Calculated properties

1. lead niobium titanium oxide Pb2NbTiO6 in P4/mmm: DFT (LDA) (remark: doubtful: it includes the strain energy of another functional's geometry) E_form -2.59 eV atom⁻¹